Simulation summary

Q: What does Stillinger-Weber (force field) give for trigonal ordered Cd0.5Hg0.5S in #156 (+2% uniaxial strain along [0001], other dimensions held)?
A: The min. optical phonon freq. at Γ (imag. as negative) is 73.76 1/cm.